compound & space group & system & theory & remark & result \\
\hline
K$_2$CaSe$_2$ & P-3m1 & +0.8% biaxial strain parallel to (10-10) & DFT (r2SCAN) & doubtful & directional harmonic mean hole mass ⟨1/m$_h$*⟩⁻¹ 2.554 m₀ \\
Y$_2$SSe$_2$ & C2/m & - & rSCAN & - & directional harmonic mean hole mass ⟨1/m$_h$*⟩⁻¹ 0.503 m₀ \\
Na$_2$SeS & P6$_3$mc & - & DFT (r2SCAN) & - & directional harmonic mean hole mass ⟨1/m$_h$*⟩⁻¹ 0.831 m₀ \\
barium titanium sulfide & P3m1 & - & LAK & - & directional harmonic mean hole mass ⟨1/m$_h$*⟩⁻¹ 1.037 m₀ \\
InHg$_2$AgS$_4$ & Cm & - & TASK & - & directional harmonic mean hole mass ⟨1/m$_h$*⟩⁻¹ 0.376 m₀; median ħω of optical transitions 5.342 eV \\
YSc2In2N5 & R3m & +2.25% uniaxial strain along [0001] & DFT (r2SCAN) & - & directional harmonic mean hole mass ⟨1/m$_h$*⟩⁻¹ 0.436 m₀; total energy per atom referenced to zero strain 6.267 meV/atom; uniaxial stress (tension positive) 7.403 GPa \\
YLuO$_4$ & Cm & - & TM & - & directional harmonic mean hole mass ⟨1/m$_h$*⟩⁻¹ 2.042 m₀ \\
Si$_2$H$_8$NO$_2$P & P2$_1$/c & - & HISS & doubtful & directional harmonic mean hole mass ⟨1/m$_h$*⟩⁻¹ 6.137 m₀ \\